{"compound": "CsCl₂", "space_group": "C2/m, No. 12", "method": "DFT-HSE06", "calculated Eg [eV]": 3.46}
{"compound": "GaAl₂Sb₃", "space_group": "R3, No. 146", "method": "rev-vdW-DF2", "calculated Eg [eV]": 0.40}
{"compound": "BaMg₂SbBi", "space_group": "P3m1, No. 156", "system": "on the lattice of SrMg2SbBi", "method": "DFT-HSE06", "calculated minimum direct energy gap [eV]": 1.733}
{"compound": "Co3CuN", "space_group": "Pm-3m", "method": "DFT-HSE06", "magnetization M [Bohr magnetons per atom]": 1.09}